Simulation summary

Y5ZrP6 (C2/m) was studied in r2SCAN, where its heat of formation equals -1.81 eV per atom.
Within r2SCAN, tetragonal Pd12Sn3W (#123) is found to have an occupation n_5p per Sn atom of 2.5 and a Sn 5p-band center vs. EF (occupied states) of -4.53 eV.